Computed values

* the reaction HCOOH* → HCO* + OH* on Ru(0001) precovered with 0.6 cymene per nm², 1.59 nm² cell, cymene: p-cymene: RPBE//rev-vdW-DF2 Ea from the adsorbed reactant 0.59 eV
* CH3C(CH3)NCCH2* → CH3CCH3* + CH2CN* on the Ni/Si-terminated NiSi(010) surface (b < a < c): RPBE//rev-vdW-DF2 Ea from the adsorbed reactant 1.23 eV
* reaction Ir(MeCp)(chd)* → Ir(chd)* + (MeCp)* on Ir(211), chd: 1,3-cyclohexadiene: RPBE//rev-vdW-DF2 (remark: an adsorbate's ring lies on the surface, and has nearly left its metal) Ea from the adsorbed reactant 0.74 eV
* ligand-release step Mo((CH3)3CN)2(N(CH3)2)2_ads → Mo((CH3)3CN)2(N(CH3)2)_ads + N(CH3)2_ads on B-precovered Mo(321) (16.2 B per nm²), in-plane cell area 1.67 nm²: RPBE//rev-vdW-DF2 (remark: an adsorbed state may be short-lived) Ea from the adsorbed reactant 0.19 eV
* Rh(hfac)(CO)2* → Rh(CF3C(O)CC(CF3)O)(CO)2* + H* on Rh(111) with 23.5 B atoms nm⁻² preadsorbed, 1.57 nm² cell, hfac: hexafluoroacetylacetonate: optB88-vdW//rev-vdW-DF2 (remark: the same calculation in rev-vdW-DF2 missed its lab check on clean surfaces' barriers; the surface itself rearranges; the layer has a lower arrangement that the search missed; the barrier may be too high, as the path starts above the reactants' lowest state; the layer rearranges into a higher form than its reference, and a lower one may exist; the search may have missed a lower arrangement of the layer; only an estimate, as no saddle converged) Ea from the adsorbed reactant 2.02 eV
* the reaction COH* → OH* + C* on Al/Cu-terminated θ-CuAl2(101): RPBE//rev-vdW-DF2 Ea from the adsorbed reactant 0.14 eV
* AlCl3* → AlCl2* + Cl* on Al/Co-terminated CoAl(110) with 6.6 Cl per nm² already adsorbed, in-plane cell area 0.91 nm²: rev-vdW-DF2 (remark: this method missed its lab check on clean surfaces' barriers; the layer rearranges into a higher form than its reference, and a lower one may exist; an adsorbed state may be short-lived; the saddle has no imaginary mode on a rigid slab) Ea from the adsorbed reactant 0.69 eV
* SiH4* decomposition to SiH3* + H* over Co/Si-terminated CoSi(100) with 13.7 atoms/nm² of predeposited silicon, in-plane cell area 1.17 nm²: optB88-vdW//rev-vdW-DF2 (remark: the same calculation in rev-vdW-DF2 missed its lab check on clean surfaces' barriers) Ea from the adsorbed reactant 0.79 eV, reverse activation energy relative to the separately adsorbed products 1.80 eV, TS energy vs. gas-phase reactant 0.46 eV
* SiCl2F2(ads) → SiCl2F(ads) + F(ads) on CoSi2(110) with mixed Co/Si termination: optB88-vdW//rev-vdW-DF2 (remark: the same calculation in rev-vdW-DF2 missed its lab check; DFT didn't follow the whole path) Ea from the adsorbed reactant 0.93 eV, TS energy vs. gas-phase reactant 0.49 eV
* CNH(ads) → NH(ads) + C(ads) on Pt(111): optB88-vdW//rev-vdW-DF2 (remark: the same calculation in rev-vdW-DF2 missed its lab check; the saddle has no imaginary mode on a rigid slab; a much lower path may exist) Ea from the adsorbed reactant 2.09 eV
* surface reaction Al(N(CH3)2)2F(ads) → Al(N(CH3)2)2(ads) + F(ads) on RuAl(110) with mixed Al/Ru termination: RPBE//rev-vdW-DF2 (remark: the top lies below the separated reactants or products) Ea from the adsorbed reactant 1.05 eV, TS energy vs. gas-phase reactant -0.14 eV
* Cl elimination from adsorbed SiHCl3 to adsorbed SiHCl2 on Si-terminated RhSi(011) (MnP-type, lattice axes b < a < c) carrying 10.1 F/nm², in-plane cell area 1.58 nm²: optB88-vdW//rev-vdW-DF2 (remark: the same calculation in rev-vdW-DF2 missed its lab check on clean surfaces' barriers; the surface itself rearranges; the layer rearranges into a lower form than its reference; the layer has a lower arrangement that the search missed; counts from the reactant's rearranged layer; the top may be too high, as its layer is in a higher form than the reactant's; may include a further rebuilding of the surface) Ea from the adsorbed reactant 2.01 eV